Computed values

With r²SCAN, we obtain for monoclinic In$_{3}$Pd$_{2}$Mg$_{4}$ in C2/m a bare conduction-electron plasma energy E$_{p}$ of 5.34 eV, a lowest of the three principal unscreened plasma energies of 4.54 eV, a lowest plasmon excitation energy of 12.14 eV, a plasmonic quality factor −ε$_{1}$/ε$_{2}$ at 633 nm of 0.62, a solar absorptivity of the opaque material of 30 % and a daylight transmittance of a 10 nm film of 23 %.